DFT results

When the complex formed by a substitutional Se atom and a substitutional Se atom in silicon (in its lowest form at each charge) is calculated with DFT-HSE06 (remark: a charge isn't stable at this strain), the charge transition level ε(+1/0) relative to the VBM at +2% biaxial strain in the (001) plane, most favorable defect orientation is 0.800 eV.